{"compound": "reaction Ru(acac)2(CO)2* → Ru(CH3C(O)CHC(CH2)O)(acac)(CO)2* + H* on Ru(0001) precovered with 13.2 Al per nm²", "system": "1.59 nm² cell, acac: acetylacetonate", "method": "rev-vdW-DF2", "remark": "the surface itself rearranges; the search may have missed a lower arrangement of the layer", "C-H bond length in the transition state (breaking bond) [Å]": 1.67, "magnitude of the imaginary frequency at the transition state in the rigid-slab approximation [cm-1]": 752, "q_Bader(ads) at the TS [e]": -4.71}